Crystal  Space group  System  Method  Result
monoclinic Cd₅HgSe₃Te₃  Cm  -0.5% uniaxial strain parallel to [100]  Stillinger-Weber (force field)  strain energy 0.142 meV/atom; σ_uniaxial (tensile > 0) -0.289 GPa
Zn4S3Se  P3m1  -2% biaxial strain in the (0001) plane  PET-OMat-S (machine-learned potential)  strain energy 7.585 meV/atom; ⟨σ∥⟩ (tension positive) -2.942 GPa
orthorhombic Ba₂SrTi₃O₉  Pmm2  -0.5% uniaxial strain parallel to [100]  DFT (r2SCAN)  strain energy 0.270 meV/atom; σ_uniaxial (tensile > 0) -1.255 GPa
rock-salt NaI  -  (001) biaxial strain, ε = -1.2%  DFT-PBEsol  strain energy 1.776 meV/atom; ⟨σ∥⟩ (tension positive) -0.549 GPa
monoclinic YNbO₄  P2₁/c  -2.4% uniaxial strain parallel to [001]  DFT-PBE  strain energy 3.608 meV/atom; σ_uniaxial (tensile > 0) -3.407 GPa
WS₂  -  free-standing 2D crystal, uniaxial strain of +4.5% parallel to the shortest primitive vector, no Poisson relaxation  GFN1-xTB (tight binding)  strain energy 19.45 meV/atom; 2D uniaxial stress σ (positive in tension) 4.398 N/m
cubic NiO  Fm3̄m  -3% biaxial (110) strain at constant perpendicular cell length  MACE-MPA-0 (machine-learned potential)  strain energy 25.51 meV/atom; ⟨σ∥⟩ (tension positive) -14.90 GPa
CdHgPCl  Pmm2  -2.4% biaxial strain in the (010) plane  PBE+D3(BJ)  strain energy 6.565 meV/atom; ⟨σ∥⟩ (tension positive) -1.599 GPa
La4ZrSi2O12  R-3  -0.8% biaxial strain in the (0001) plane  SevenNet-l3i5+D3(BJ) (machine-learned potential)  strain energy 1.430 meV/atom; ⟨σ∥⟩ (tension positive) -2.443 GPa
monoclinic ordered Ge₀.₅Si₀.₅O₂  P2₁  (001) biaxial strain, ε = +2%  PET-MAD-S 1.6 (machine-learned potential)  strain energy 1.759 meV/atom; ⟨σ∥⟩ (tension positive) 0.983 GPa
monoclinic ordered In₀.₅Ga₀.₅N  Cm  +1.5% uniaxial strain parallel to [100]  GFN1-xTB (tight binding)  strain energy 1.056 meV/atom; σ_uniaxial (tensile > 0) 1.510 GPa
monoclinic In₅GaAs₆  Cm  (001) biaxial strain, ε = +3.6%  AM05  strain energy 24.43 meV/atom; ⟨σ∥⟩ (tension positive) 3.698 GPa